{"formula": "Al8SbAs7", "sg": "F-43m", "case": "interstitial Mo, an ordered alloy", "xc": "HSE06", "d_NN(Mo–Al) at q = +2 [Å]": 2.62, "d_NN(Mo–Al) at q = +1 [Å]": 2.57, "d_NN(Mo–Al) at q = 0 [Å]": 2.56}